PdSi2 [Cmce] by r2SCAN -> reflectivity (450 nm) 53 %, reflectivity (550 nm) 48 %, reflectivity (633 nm) 49 %, reflectivity (650 nm) 48 %
Y₂ScPd₉ [#123] by r2SCAN -> reflectivity (450 nm) 62 %, reflectivity (550 nm) 54 %, reflectivity (633 nm) 47 %, reflectivity (650 nm) 46 %
Y₂InN [#63] by r2SCAN -> reflectivity (450 nm) 44 %, reflectivity (550 nm) 44 %, reflectivity (633 nm) 45 %, reflectivity (650 nm) 46 %
YMgZn [#194] by r2SCAN -> reflectivity (450 nm) 49 %, reflectivity (550 nm) 50 %, reflectivity (633 nm) 49 %, reflectivity (650 nm) 48 %